gaseous SiH3(CH2SiMe3)⁺, doublet, cation of: (trimethylsilylmethyl)silane by ωB97X-D3(BJ) → Hirshfeld charge on the central Si atom 0.42 e, least positive Hirshfeld charge on one lone H on the central Si -0.04 e, most positive Hirshfeld charge on one lone H on the central Si -0.02 e, Hirshfeld charge on the trimethylsilylmethyl ligand 0.68 e, Hirshfeld spin population on the central Si atom 0.11, lowest Hirshfeld spin population on one lone H on the central Si 0.00
gaseous SiH3(NSi2H6)⁻, doublet, anion of: trisilylamine (TSA) by ωB97X-D3(BJ) (remark: the ion is at best metastable) → Hirshfeld charge on the central Si atom -0.01 e, Hirshfeld charge on each lone H on the central Si -0.14 e, Hirshfeld charge on the disilylamido ligand -0.57 e, Hirshfeld spin population on the central Si atom 0.60, lowest Hirshfeld spin population on one lone H on the central Si 0.01, highest Hirshfeld spin population on one lone H on the central Si 0.12
gaseous Si(SiH3)F⁻, doublet, anion of: fluoro(silyl)silicon by ωB97X-D3(BJ) → Hirshfeld charge on the central Si atom -0.33 e, Hirshfeld charge on the silyl ligand -0.37 e, Hirshfeld charge on the F atom -0.30 e, Hirshfeld spin population on the central Si atom 0.76, Hirshfeld spin population on the silyl ligand 0.18, Hirshfeld spin population on the F atom 0.06
gaseous Si(SiCl3)Cl⁻, doublet, anion of: chloro(trichlorosilyl)silicon by ωB97X-D3(BJ) → Hirshfeld charge on the central Si atom -0.25 e, Hirshfeld charge on the trichlorosilyl ligand -0.47 e, Hirshfeld charge on the lone Cl on the central Si -0.28 e, Hirshfeld spin population on the central Si atom 0.72, Hirshfeld spin population on the trichlorosilyl ligand 0.20, Hirshfeld spin population on the lone Cl on the central Si 0.08